{"formula": "amorphous Ta₂O₅ with 4.7 OH per 100 Å² of surface", "case": "reaction O-H* + Si(nPr)(OMe)3 → O-Si(nPr)(OMe)2* + MeOH (Si(nPr)(OMe)3 = trimethoxy(propyl)silane), 1.27 nm² periodic slab, gas held at 10 Pa", "xc": "transition-state theory on optB88-vdW//r2SCAN+rVV10", "remark": "not checked against measurements; one patch of a glass that a learned potential made; other bonds change too; the slab has a lower form", "Arrhenius-form activation energy for release of the gaseous product from the surface at 250 °C [eV]": 0.72, "log10 k_des (k_des in s⁻¹) for the gaseous product at 250 °C": 9.3}
{"formula": "the gas-phase dissociative electron attachment e⁻ + GeH2(NH2) → GeH2⁻ + NH2", "xc": "B2GP-PLYP-D3(BJ)//ωB97X-D3(BJ)", "remark": "not checked against measurements", "reaction threshold energy from thermochemistry at 0 K [eV]": 1.55}
{"formula": "amorphous indium gallium zinc oxide with an atomic ratio of In:Ga:Zn = 2:1:2", "case": "In atom (bonded to 6 O; 3.98 Å from the defect) at an O vacancy (charge 0; the missing O was bonded to 1 In, 1 Ga and 2 Zn; nearest metals Zn at 1.5 Å, Ga at 1.7 Å, In at 1.9 Å, Zn at 2.6 Å and Zn at 3.6 Å)", "xc": "r2SCAN", "remark": "such values missed their lab check, which had only other elements; a learned potential made the glass", "¹¹⁵In quadrupole coupling C_Q (eQV_zz/h) [MHz]": 270, "asymmetry ηQ of the quadrupole coupling tensor": 0.52}
{"formula": "gas-phase dissociative electron attachment e⁻ + HfEt → Hf + C2H5⁻", "xc": "ωB97M-V//ωB97X-D3(BJ)", "remark": "not checked against measurements; an atom's spin-orbit lowering may be too small", "reaction threshold energy from thermochemistry at 0 K [eV]": 2.95}
{"formula": "α-quartz SiO2", "sg": "P3221", "case": "N on O's site next to P on Si's site, charge -1, spin 1/2, about C1 symmetry, nucleus: O with 1 Si at 1.60 Å and 1 P at 1.79 Å, 1.79 Å from the atom with the most spin", "xc": "HSE06", "remark": "this charge is never the stable one", "oxygen-17 hyperfine interaction tensor eigenvalue closest to zero [MHz]": -85.1, "principal component of A(¹⁷O) with the second-largest magnitude [MHz]": -86.6, "¹⁷O A-tensor eigenvalue of largest magnitude [MHz]": -183, "A_iso^core(¹⁷O) [MHz]": 25.5}
{"formula": "monoclinic HfO₂", "case": "interstitial N atom, charge +3, C1 symmetry, local vibrational mode: the 2nd highest of 3, mainly a stretch of O-N", "xc": "r2SCAN", "remark": "its lab check passed, but had no case like this", "ν_harm(¹⁵N) − ν_harm(¹⁴N) for isotopic substitution of the defect N [cm⁻¹]": -24.9, "¹⁶O → ¹⁸O isotope shift of the harmonic frequency for an O atom 1.28 Å from the defect N atom [cm⁻¹]": -21.8}
{"formula": "GaAs (space group F-43m) doped with 8.1×10²⁰ cm⁻³ S occupying 3.7% of the As sublattice", "case": "neutral dopants arranged periodically, fixed undoped r2SCAN cell, without spin-orbit interaction", "xc": "LAK on r2SCAN geometries", "remark": "not checked against measurements", "height of the L valley above the bottom of the conduction band in the pure host [eV]": 0.272, "conduction valley shift (EL − Ec)_doped − (EL − Ec)_undoped [eV]": 0.150}
{"formula": "N diffusion into the Al-terminated Al₃Ta(110) surface", "case": "nitrogen coverage 1.4 nm⁻², from the most favorable site on the surface to the most favorable one at most 2.15 Å beneath it", "xc": "r2SCAN+rVV10 + harmonic transition-state theory on rescaled rev-vdW-DF2 geometries and vibrations", "remark": "not checked against measurements; a lower route may have been missed", "log₁₀[k(200 °C)/s⁻¹]": -7.6, "log₁₀[k(300 °C)/s⁻¹]": -4.0, "log₁₀[k(400 °C)/s⁻¹]": -1.5}
{"formula": "acid dissociation C₃H₈NO₃⁺ ⇌ C₃H₇NO₃ + H⁺ in water", "case": "ligand, in any protonation state: L-serinate", "xc": "r2SCAN-D4/SMD//B3LYP-D4 with no outer waters and a literature proton hydration energy", "remark": "the same calculation in ωB97M-V/SMD missed its lab check; the method's mean absolute error on like measurements is 3.4 log units", "negative base-10 logarithm of the acid dissociation constant at 25 °C": 1.1}
{"formula": "a free-standing (101) film of 8 cation layers cut from polar orthorhombic (Pca21) ZrO2", "case": "polar axis c, with 1 × (O replaced by 2 F) on each face per 37 Å² cell, faces named by its polarization as cut", "xc": "r2SCAN+rVV10", "remark": "not checked against measurements", "parent bulk phase energy with the monoclinic (P21/c) bulk set to zero [meV per cation]": 34.8}
{"formula": "gas-phase reaction [MoCl5]2 → 2 MoCl5", "xc": "a collision-limit estimate on r2SCAN-D4//PBE0-D3(BJ)", "remark": "not checked against measurements; a ground state's spin is unsure; at the collision or kT/h limit", "upper-bound log10 k(p→∞) at 200 °C, with k in s⁻¹": 13.0, "upper-bound log10 k(p→∞) at 300 °C, with k in s⁻¹": 13.1}
{"formula": "Cl-covered Si(001)-2×1, with one C atom just under the site", "case": "reaction SiCl2(g) + Cl* → SiCl3* (insertion in a surface bond) at a surface Si atom, 2.36 nm² cell", "xc": "transition-state theory on HSE06-D3(BJ)//r2SCAN+rVV10", "remark": "not checked against measurements", "common logarithm of the barrier-crossing frequency per free site, in s⁻¹, from the gas at 1 Torr and 400 °C": 1.4, "common logarithm of the barrier-crossing frequency per free site, in s⁻¹, from the gas at 1 Torr and 600 °C": 1.4, "common logarithm of the barrier-crossing frequency per free site, in s⁻¹, from the gas at 1 Torr and 800 °C": 1.4, "common logarithm of the barrier-crossing frequency per free site, in s⁻¹, from the gas at 1 Torr and 1000 °C": 1.5, "log10 k (s⁻¹) for barrier crossing from the adsorbed state, 400 °C": 9.5, "log10 k (s⁻¹) for barrier crossing from the adsorbed state, 600 °C": 9.9}